With DFT (LDA), we obtain for CoPdP [P4/nmm, no. 129] a density of states within about 0.2 eV of the Fermi level of 0.263 states/eV per atom.